DFT results

tetragonal CuGe4Ir3Sr2 (P-4m2, tetragonal) / r²SCAN / EFG tensor eigenvalue V_zz for Sr 2.74 ×10²¹ V/m² / EFG asymmetry parameter η at the Sr site 0.71 / unsigned quadrupole coupling constant (QCC) of Sr 20.2 MHz / position of the highest-frequency peak in the strontium NQR spectrum 3.22 MHz / EFG tensor eigenvalue V_zz for Cu 3.83 ×10²¹ V/m² / EFG asymmetry parameter η at the Cu site 0.00
orthorhombic Al3V12Zn (Pmmm, orthorhombic) / r²SCAN / EFG tensor eigenvalue V_zz for Zn -0.14 ×10²¹ V/m² / EFG asymmetry parameter η at the Zn site 0.03 / unsigned quadrupole coupling constant (QCC) of Zn 0.423 MHz / position of the highest-frequency peak in the zinc NQR spectrum 0.127 MHz